With HSE06 hybrid DFT, we obtain for the (100) surface of UBC in Cmcm (9.0 Å film) (remark: doubtful: it includes the strain energy of another functional's geometry) a surface energy σ of 2.87 J/m².
With r2SCAN meta-GGA, we obtain for a neutral Pt monovacancy (V(Pt)) (site 3 of 5) in MoCoPt14 in P4/mmm, No. 123 (periodic cell with 32 atoms) (remark: doubtful) a net magnetic moment of the simulation cell (spin only) of 9.256 μB.
Calculations on RbInAs in C2/m, No. 12 with HSE06 hybrid DFT yield a computed largest eigenvalue gap in the neighborhood of the Fermi level of 0.859 eV and a computed E_gap (HOMO-LUMO) of 0.859 eV.
Calculations on the (10-10) facet of Rb2CdSnCl6 in R-3, No. 148 (d_slab = 4.4 Å) with DFT-LDA (remark: doubtful: it includes the strain energy of another functional's geometry) yield a surface energy σ of 0.18 J/m².
With BEEF-vdW, we obtain for Ag2In4AsPTe4 in C222, No. 21 a bulk modulus B0 of 38 GPa.
With PBEsol+DMFT, we obtain for Pd incorporated on the Cu sublattice (Pd(Cu)) (site 2 of 5) in Co3Ni2Cu5 in P3m1, No. 156 (20% Pd doping) a maximum PM-phase persistent d-shell moment of 1.053 μB and a largest instantaneous d-shell magnetic moment of 1.687 μB.
With r2SCAN meta-GGA, we obtain for ordered Cs0.5K0.5Te0.5Se0.5 in P3m1, No. 156 a length of lattice vector a of 5.571 Å, a length of lattice vector c of 6.673 Å, a mass density of 3.504 g/cm^3, an average nearest-neighbor distance of 3.090 Å and an avg. NN distance (Te) of 2.604 Å.
Calculations on Sc4Mn4Pb3Si in I4mm, No. 107 with HSE06 hybrid DFT yield a net magnetic moment μ of 1.29 μB per atom.
Calculations on a neutral Mo antisite on the Sb site (Mo(Sb)) in HfMoSb in I4/mmm, No. 139 (30 atoms per supercell, pure elements as reference) with optB88-vdW (remark: doubtful: it includes the strain energy of another functional's geometry) yield a defect formation enthalpy ΔHf of 2.67 eV.
Calculations on Sb incorporated on the Sn sublattice (Sb(Sn)) (site 2 of 2) in AgCu5Sn2 in Pmm2, No. 25 (12.5% Sb doping) with DFT-LDA yield a N(E) within ~0.4 eV of EF of 0.244 states/eV per atom.
Calculations on a neutral In vacancy in In2PBi in I-42d (32-atom cell, from the pure elements) with HSE06 hybrid DFT (remark: doubtful: it includes the strain energy of another functional's geometry) yield a defect formation enthalpy ΔHf of 2.96 eV.
With DFT (PBEsol), we obtain for Pt incorporated on the Ni sublattice (Pt(Ni)) in CoNiAl6 in P-6m2, No. 187 (1/4 substitution) a N(E) within ~0.4 eV of EF of 0.347 states/eV per atom.
With HSE06 hybrid DFT, we obtain for a neutral Ir vacancy in TaIrSi in Pnma (24-atom cell, from the pure elements) (remark: doubtful: it includes the strain energy of another functional's geometry) a defect formation enthalpy ΔHf of 3.41 eV.
Calculations on Ti4InGeC2 in P-6m2, No. 187 with DFT (PBEsol) yield a computed bandgap of 0.00 eV.
Calculations on the (110) facet of Y5Bi4Te in I4/m, No. 87 (d_slab = 13.9 Å) with r2SCAN meta-GGA yield a N(E) within ~0.2 eV of EF of 0.254 states/eV per atom.
Calculations on a neutral Ca monovacancy (V(Ca)) in CaMgLaAg in P4mm, No. 99 (periodic cell with 32 atoms) with DFT (PBEsol) yield a N(E) within ~0.4 eV of EF of 0.889 states/eV per atom.
Calculations on Cl incorporated on the Se sublattice (Cl(Se)) (next to 2 Pt and 1 Ta) in a sheet of TaPtS2Se2 (25% Cl doping) with DFT (PBEsol) yield an out-of-plane distance between the outermost atoms of 3.485 Å, a ⟨d⟩ from the doped site to its 3 NNs of 2.913 Å and a change in the in-plane area per atom of 0.403 %.
With r2SCAN meta-GGA, we obtain for In2AlGa3As4Sb2 in P1 a vL (polycrystal) of 4.547 km/s, an isotropic aggregate VS of 2.611 km/s and a Debye temperature from elastic constants of 289.4 K.
With DFT (PBEsol), we obtain for Sc3Rh2In3 in P-62m, No. 189 an atomic volume of 19.2 Å^3/atom.
Calculations on ordered AgAl0.5Ga0.5S2 in C2, No. 5 with rMS-RPBEl (remark: doubtful: it includes the strain energy of another functional's geometry) yield an energy of mixing ΔE_mix (reference states: AgGaS2 and AgAlS2, both in space group I-42d) of 1.534 meV/atom.
With HSE06 hybrid DFT, we obtain for Zr2Ru3NiSi3 in Amm2, No. 38 an atomic volume of 14.6 Å^3/atom.
With r²SCAN+SOC, we obtain for the (100) facet of PtPb2 in I4/mcm, No. 140 (d_slab = 13.9 Å) an electron work function of 3.73 eV.
With WC, we obtain for CsNaHgTe2 in I-4m2 an E_form of -0.80 eV atom⁻¹.
With DFT (PBEsol), we obtain for Pt substituting for Nb in AlB2-type NbB2 in P6/mmm (1 in 8) a N(E) within ~0.4 eV of EF of 0.309 states/eV per atom.